Computed values

## α-quartz SiO₂(101̄0) with a vicinal silanol density of 7.6 nm⁻², etch step (*O)2SiF2 + HF(g) + HF(g) → (*O)SiF3 + *OH + HF(g) (HF breaking the Si-O back bond, with a second HF as the proton's relay; once the site has reacted with 1 HF), periodic slab with a lateral area of 1.31 nm²
rev-vdW-DF2//r2SCAN+rVV10 results
remark: not checked against measurements; a better way to the gas may need less
desorption energy of the gas-phase product: 0.25 eV

## reaction Al(C2H5)(Cp)* → Al(Cp)* + C2H5* on Al/Ru-terminated RuAl(110)
r2SCAN+rVV10//rev-vdW-DF2 results
remark: this method puts whole depositions too far uphill; an adsorbate's ring lies on the surface, and has nearly left its metal; the slab's lower magnetic state isn't used
ΔE_rxn (species adsorbed separately): 0.12 eV

## In-As bond breaking by acid hydrolysis (H₃O⁺, aqueous) in the In(OH)₂(H₂O)-AsH₂ cluster model of InAs, hydrolysis in 1 M etchant with 2 extra explicit solvent waters
ωB97M-V/C-PCM//B3LYP-D4 results
remark: this method missed its lab check; the change with temperature is unreliable; the metal has fewer neighbors than in many solids, so may react far more easily than its film; the metal may hold too few waters; ωB97M-V's barriers on metals are below measured ones
base-10 logarithm of the per-bond Eyring rate in s⁻¹ at 80 °C and an etchant concentration of 1 mol L⁻¹: -5.7
base-10 logarithm of the per-bond Eyring rate in s⁻¹ at 160 °C and an etchant concentration of 1 mol L⁻¹: -2.4

## amorphous In-Ga-Zn oxide (In:Ga:Zn = 2:1:2), Zn atom (bonded to 5 O at 1.97 to 2.46 Å), defect-free, quenched sample 7
HSE06 on r2SCAN geometries results
remark: such values missed their lab check; a learned potential made the glass
⁶⁷Zn NQCC (C_Q): -19.8 MHz

## ZrCp(NMe2)3 adsorbed on GaN(0001), with NH2 on three in four of the top Ga atoms and NH3 on the rest, intact molecule, surface coverage 0.95 nm^-2
rev-vdW-DF2//r2SCAN+rVV10 results
remark: not checked against measurements; the slab has an unscreened polarization field
E_slab+ads − E_slab − E_ads,free: -0.65 eV

## the reaction Si2Cl6* → SiCl2SiCl3* + Cl* on Si-terminated NbSi2(10-12) precovered with 3.9 CH3O per nm², 1.53 nm² cell
harmonic transition-state theory on rev-vdW-DF2 results
remark: this method missed its lab check on clean surfaces' barriers; the layer rearranges into a higher form than its reference, and a lower one may exist; any barrier to entering the layer is left out; may be too fast, as any rise to the separated fragments isn't counted
log₁₀ of the reaction probability per gas-surface collision at 300 °C, without blocking by the layer: -3.4

## Mg-substituted AlSb (F-43m, 3.12% Mg occupancy on the Al site, 5.4×10²⁰ cm⁻³), neutral dopants in a periodic supercell, lattice constants fixed at the undoped r2SCAN+rVV10 values, without SOC
TASK on r2SCAN geometries results
remark: not checked against measurements
L-valley energy relative to the conduction band minimum in the undoped host: 0.373 eV
change in L-valley energy upon doping, measured from the conduction band edge: 0.008 eV
CBM-referenced Gamma-valley energy of the dopant-free host: 0.956 eV
doping-induced shift of the Γ valley relative to the conduction band edge: -0.003 eV

## (111)-oriented silicon with hydrogen surface termination outside the reaction site, band of the bend of GeH bonded to three Si (2 modes per cell) at the reacting site before the step Cl* + H* → HCl(g) (at two neighbouring top atoms (Ge-Cl and Ge-H)), lateral cell size 1.2 nm²
r2SCAN+rVV10 results
lowest harmonic normal-mode frequency within the band: 566 1/cm
ω_harm (highest mode of the band): 575 1/cm

## ordered Ga₀.₂₅Al₀.₇₅P (P4̄3m), substitutional silver impurity at the aluminum site (AgAl), alloy with an ordered atomic arrangement
HSE06 results
full width at half maximum of the emission band at 300 K for electron capture at charge -1: 0.24 eV

## [WO₂(H₂SiO₄)(H₃SiO₄)(OH)(H₂O)]²⁻ dissolved in water, distorted octahedral, singlet, ligand bound by 2 O, protonated at O ×5; ligand, in any protonation state: silicate
B3LYP-D4/C-PCM with no outer waters results
highest harmonic vibrational frequency: 3820 1/cm

## amorphous-phase GeSe₂, reaction Ge-Se + HBr → Ge-Br + H-Se of one molecule with one Ge-Se bond, at one 2.51 Å bond picked as typical, with the attacked Ge bonded to 3 Se and 1 Ge, and the leaving Se to 3 Ge at angles of 105° and 111° to the bond
rev-vdW-DF2 on r2SCAN+rVV10 geometries results
remark: not checked against measurements; a learned potential made the glass
reactant complex energy with respect to the isolated molecule and the empty glass: -0.54 eV

## wurtzite aluminum nitride (P6₃mc), calcium-magnesium pair (CaAl–MgAl), minimum-energy configuration at every charge state
DD-r2SCAN results
remark: the spin is unsure; not checked against measurements
lowest principal elastic dipole moment at charge 0 (positive sign: defect expands the lattice): 17.9 eV
middle principal value of the elastic dipole tensor Pij at q = 0 (positive = expands the crystal): 25.9 eV
P1 in the 0 charge state (elastic dipole principal values ordered P1 ≥ P2 ≥ P3, positive for dilatation of the crystal): 26.5 eV

## amorphous oxide of In and Zn in the atomic ratio 1:2, In atom (with a share of the trapped electrons; neighbours O at 2.13, 2.14 and 2.16 Å; nearest metal Zn at 2.72 Å; 1.57 Å from the defect) at an O vacancy with one H 2.5 Å away (charge -1; as H on metal; the missing O was bonded to 1 In and 3 Zn; the metals nearest to the vacant site are In at 1.6 Å, Zn at 1.8 Å, Zn at 1.8 Å, Zn at 2.1 Å and In at 3.4 Å)
LAK ΔSCF on r2SCAN geometries results
remark: not checked against measurements; a learned potential made the glass; it may ionize in a larger cell; metals trap two of the electrons, and in HSE06 such forms are almost never as stable as charge +1; without the cell's charged background, about 0.2 eV higher per unit of positive charge
In 3d core-level shift (CLS) from the mean In binding energy in the pristine film: -0.26 eV

## hydroxylated β-Ga₂O₃ substrate, (010) face, OH site density 5.8 nm^-2 (terminal) and 5.8 nm^-2 (bridging), reaction O-GaMe2* + O → O-GaOMe* + Me (ligand's substitution by a radical; following O-H* + GaMe3 → O-GaMe2* + CH4; the grafted Ga is bonded to one O and one OH of the surface), 1.37 nm² slab cell
r2SCAN+rVV10 results
ZPE shift of the forward reaction barrier, from the adsorbed state: -0.02 eV
zero-point energy correction to the transition-state energy relative to the separated reactants: 0.00 eV
zero-point energy correction to the adsorption energy before reaction: 0.03 eV
zero-point energy correction to the reaction energy from the separated reactants to the separated products: -0.11 eV

## sphalerite-type ZnS(110) carrying one H₂S per surface Zn atom, one in three dissociated to SH and H, reaction S-H* + SiH3(NiPr2) → S-SiH3* + HNiPr2 (first ligand exchange), 1.22 nm² slab cell
HSE06-D3(BJ)//r2SCAN+rVV10 results
remark: r2SCAN+rVV10 missed its lab check on barriers; a barrierless path may exist; a lower path may exist; the path ends above the lowest product, and the step's own rise may be far lower; the reference surface relaxed to a lower form
overall activation energy, largest rise from any state to a later one, with desorption included: 1.22 eV

## amorphous oxide of Ga and Zn in the atomic ratio 5:1, O atom (bonded to 3 Ga; 3.59 Å from the defect) at an O vacancy holding one H (charge -1; as H on metal; the missing O was bonded to 3 Ga; nearest metals Ga at 1.5 Å, Ga at 1.5 Å, Ga at 1.8 Å, Ga at 3.3 Å and Ga at 3.5 Å)
r2SCAN results
remark: such values missed their lab check; a learned potential made the glass; metals trap two of the electrons
¹⁷O QCC (C_Q): 4.61 MHz
quadrupolar asymmetry: 0.42

## the reaction CH3NC(CH2)N* → CH2CN* + CH3N* on Al/Cu-terminated η2-CuAl(001) (axes b < c < a)
RPBE//rev-vdW-DF2 results
remark: the barrier may be too low, as DFT didn't follow the whole path
forward activation barrier from the adsorbed reactant: 1.38 eV

## rock-salt PbSe (Fm-3m), Sr on Pb's site
HSE06 results
remark: this method missed its lab check
only thermodynamically stable charge state: 0.00 e

## a-InGaZnO₄ cooled at a rate of 3 × 10¹² K/s, O atom (of those within 4 Å) whose 1s level changes most at interstitial H (charge -1)
r2SCAN results
remark: such values missed their lab check; a learned potential made the glass; most sites include a lasting rearrangement of the glass; most sites probably have a lower form
average absolute ¹⁷O quadrupole coupling constant C_Q for 31 sites: 3.84 MHz
smallest absolute ¹⁷O quadrupole coupling constant C_Q among 31 sites: 1.99 MHz
¹⁷O C_Q magnitude (max of 31 sites): 5.96 MHz
1σ dispersion in the magnitude of C_Q (e²qQ/h) for ¹⁷O over 31 sites: 1.12 MHz

## ScAl (Pm3̄m), substitutional hafnium impurity at the scandium site (HfSc), chemical-potential range limited by precipitation of the pure elements or by vacancies forming spontaneously, without other compounds as competing phases
r2SCAN results
remark: not checked against measurements
Hf impurity formation energy in the Sc-rich limit, referenced to bulk Hf: 0.50 eV
Hf impurity formation energy in the Al-rich limit, referenced to bulk Hf: -0.48 eV

## bare α-Al2O3(0001), F atom (bonded to Ti) of intact adsorbed TiF4, coverage 0.73 per nm²
r2SCAN ΔSCF on r2SCAN+rVV10 geometries results
remark: its lab check passed, but had no case like this; partly dissociated, with a bond stretched by over 18%; less sure, as electrons probably drifted into a level that the hole pulls down
F 1s binding energy (referenced to the vacuum level of the adsorbate-free surface, calibrated to one measured line): 689.48 eV

## TiSi (titanium monosilicide) (Pnma), vacancy-mediated scandium diffusion, substituting for Ti, with an Ti vacancy partner, cell setting b < c < a
RPBE on r2SCAN geometries results
remark: the same calculation in r2SCAN missed its lab check
extrinsic diffusion activation energy (fixed vacancy concentration): 2.98 eV

## amorphous In-Ga-Zn-O (In:Ga:Zn = 4:1:1), interstitial H (charge 0; as H on metal; nearest metals Zn at 1.7 Å, In at 2.7 Å, In at 2.7 Å, In at 2.8 Å and In at 3.0 Å)
HSE06 results
remark: not checked against measurements; a learned potential made the glass
ΔE vs. mean of neighbouring charge states (positive if this form is never stable, hydride at -1 only): 2.22 eV

## gas-phase dissociative ionization e⁻ + CrO2(NEtMe)2 → CrO2(NEtMe) + NEtMe⁺ (rearranged) + 2 e⁻
r2SCAN-D4//ωB97X-D3(BJ) results
remark: not checked against measurements; the double hybrid and the other functionals disagree
thermodynamic threshold (T = 0 K): 7.91 eV